When VAsO₅ in P4/nmm, tetragonal (in the unit cell of VPO₅) is calculated with HSE06+D3 (remark: without LO-TO splitting), the highest optical phonon frequency at Γ is 1130 cm⁻¹.

We ran DFT (r2SCAN) on LaBaTe₂ in R3̄m, rhombohedral (under biaxial strain of -1% in the (0001) plane) (remark: without LO-TO splitting) and found that its highest optical phonon frequency at Γ is 138 cm⁻¹.

We ran MACE-MPA-0 (machine-learned potential) on Fe3In in Pm-3m (remark: without LO-TO splitting) and found that its highest optical phonon frequency at Γ is 218 cm⁻¹.

We ran DFT (r2SCAN) on MgAg2SnTe4 in P-42m (remark: without LO-TO splitting) and found that its highest optical phonon frequency at Γ is 258 cm⁻¹.

When ZnSc2Hf in P4/mmm is calculated with hybrid DFT (HSE06) (remark: without LO-TO splitting), the highest optical phonon frequency at Γ is 193 cm⁻¹.

We ran MACE-MPA-0 (machine-learned potential) on Ni₅V in P6̄2m, hexagonal (remark: without LO-TO splitting) and found that its highest optical phonon frequency at Γ is 281 cm⁻¹.

When GeSiO4 in I41md (-2% uniaxial strain along [110]) is calculated with DFT (r2SCAN) (remark: without LO-TO splitting), the highest optical phonon frequency at Γ is 924 cm⁻¹.

When LiO₂Cl in Cmcm, orthorhombic (external pressure of 1 GPa) is calculated with r2SCAN+D3(BJ) (remark: without LO-TO splitting), the highest optical phonon frequency at Γ is 856 cm⁻¹.

When Mo₄CaBaO₈ in Amm2, orthorhombic (+1.2% axial strain in the [001] direction) is calculated with DFT-PBEsol (remark: without LO-TO splitting), the highest optical phonon frequency at Γ is 624 cm⁻¹.

We ran SevenNet-0 (machine-learned potential) on KHBr₂ in R3̄m, rhombohedral (remark: without LO-TO splitting) and found that its highest optical phonon frequency at Γ is 671 cm⁻¹.

We ran DFT-PBEsol on Si₅C in P3m1, trigonal (remark: without LO-TO splitting) and found that its highest optical phonon frequency at Γ is 720 cm⁻¹.

When Pd₃Si₂ in R3̄m, rhombohedral (under biaxial strain of +1.2% in the (0001) plane) is calculated with DFT-PBEsol (remark: without LO-TO splitting), the highest optical phonon frequency at Γ is 383 cm⁻¹.